DFT results

r2SCAN gives tetragonal VMo$_2$W$_3$ in P4/mmm (on the lattice of VNb2W3) (remark: without LO-TO splitting) a maximum zone-center phonon frequency (no LO-TO splitting) of 304 cm-1.
HSE06 predicts that tetragonal SrAu$_2$As$_2$ in I4/mmm has a density of electronic states g(E) within roughly 0.2 eV on either side of the Fermi level of 0.288 states/eV per atom.
EV93 predicts that rhombohedral NaYIn$_2$Cl$_6$ in R3 (on the lattice of NaScIn2Cl6) has a calculated minimum direct energy gap of 3.857 eV.
OFR2 predicts that Ta2NbRu in P4/mmm has a mean atomic volume of 16 Å³/atom.